compound; space group; system; theory; remark; result
low-density amorphous InGaZnO4 (5.53 g/cm³); -; "O atom (bonded to 1 Ga and 2 Zn; 3.59 Å from the defect) at an O vacancy holding one H (charge -1; as H on metal; the missing O was bonded to 2 In and 1 Zn; nearest metals In at 2.0 Å, In at 2.1 Å, Zn at 2.7 Å, Zn at 3.5 Å and In at 3.6 Å)"; HSE06 on r2SCAN geometries; "such values missed their lab check; a learned potential made the glass; it may ionize in a larger cell; metals trap two of the electrons, and in HSE06 such forms are almost never as stable as charge +1"; quadrupole coupling C_Q of ¹⁷O 5.44 MHz
alpha-quartz SiO2; P3221; vacancy of O next to a vacancy of Si, charge +1, spin 1/2, about C1 symmetry, nucleus: O with 2 Si at 1.59 to 1.64 Å, 3.52 Å from the atom with the most spin; PBEsol on HSE06 geometries; this charge is never the stable one; "isotropic ¹⁷O hyperfine coupling a -4.08 MHz; axial ¹⁷O hyperfine coupling b (A∥ = a + 2b) -9.59 MHz; quadrupole coupling eQVzz/h of ¹⁷O -4.81 MHz; net spin on the atom (in its Voronoi cell) 0.055 electrons"
bare Ru(0001); -; one impact of a neutral 35 eV Ar atom, incident along the normal, aimed at a point 0.1 Å from the middle of the widest gap between the top atoms, on a line that passes 1.46 Å from Ru at the top and 1.58 Å from Ru at the top, slab at 0 K, at the moment of the greatest force on the projectile; r2SCAN+rVV10 on r2SCAN geometries; "not checked against measurements; one trajectory, not a mean"; potential energy (relative to the slab at rest and the projectile far away) 18.19 eV
monoclinic hafnium dioxide; P21/c; P substitutional on O, O site in a shell of 3 Hf, mean radius 2.08 Å, charge states +7 and +6 with net moments of 0 μB and 1 μB respectively; HISS; "it has rearranged away from the named sites; one charge is never the lowest (negative U); an unsure charge correction; such values missed their lab check"; "vertical emission energy if radiative (electron capture at charge +7) 1.47 eV; vertical photoionization energy (electron release from charge +6) 5.65 eV"